compound	space group	system	theory	remark	result
GaTeCl	Pnnm	-	a photovoltaic cell's simulation (drift-diffusion, with HSE06's gap and AMSET on r2SCAN's bands)	-	cell efficiency under the laser at 520 nm 0.00 %
chalcopyrite copper gallium diselenide	-	-	a photovoltaic cell's simulation (drift-diffusion, with HSE06's gap and AMSET on r2SCAN's bands)	-	cell efficiency under the laser at 520 nm 33.5 %; fill factor under the laser at 520 nm 83 %; short-circuit current per watt under the laser at 520 nm 401 mA/W; open-circuit voltage under the laser at 520 nm 1.00 V
Tl2GeS3	P-1	light: 520, lifetime: 1, gap: G0W0, bands: semilocal	a photovoltaic cell's simulation (drift-diffusion, with G0W0's gap and AMSET on r2SCAN's bands)	-	cell efficiency under the laser at 520 nm 0.00 %
Ga4SnSb2Te	I-42m	-	a photovoltaic cell's simulation (drift-diffusion, with HSE06's gap and AMSET on r2SCAN's bands)	-	cell efficiency under the laser at 520 nm 10.3 %; fill factor under the laser at 520 nm 67 %; short-circuit current per watt under the laser at 520 nm 419 mA/W; open-circuit voltage under the laser at 520 nm 0.37 V
Cs₂AgNbS₄	Fddd	-	a photovoltaic cell's simulation (drift-diffusion, with HSE06's gap and AMSET on r2SCAN's bands)	-	cell efficiency under the laser at 520 nm 0.00 %
GeSi₇	P4̄3m	light: 520, lifetime: 1, gap: HSE06, bands: semilocal, shift: 0.16	a photovoltaic cell's simulation (drift-diffusion from r2SCAN and HSE06, with an input set by hand)	with an input set by hand	cell efficiency under the laser at 520 nm 13.2 %; open-circuit voltage under the laser at 520 nm 0.53 V; short-circuit current per watt under the laser at 520 nm 349 mA/W; fill factor under the laser at 520 nm 71 %